First-principles data

We ran DFT (r2SCAN) on CaRuGe3 [#107] and found that its average Bader volume of Ca is 14.1 Å3, its average Bader volume of Ru is 21.7 Å3 and its average Bader volume of Ge is 20.5 Å3.